Crystal; Space group; Functional; Density of states N(E) averaged over approximately EF ± 0.2 eV [states/eV per atom]; Energy relative to the P63/mmc phase [meV/atom]
CuSe; P4/nmm; PBE+D3(BJ); 0.680; 24.06